- Ni(N2H4)3(NO3)2 (space group P-3c1, trigonal): HSE06 hybrid DFT calculated E_gap 4.4 eV
- K2Ni(CO3)(PO4) (space group P21/m): HSE06 hybrid DFT calculated E_gap 1.5 eV